DFT results

| formula | space group | method | energy required to liberate one F2 molecule [eV per molecule] | mass loss as F2 in the first decomposition step [%] |
|---|---|---|---|---|
| Mg4Ag3F12 | Im-3 | r2SCAN | 3.26 | 2.9 |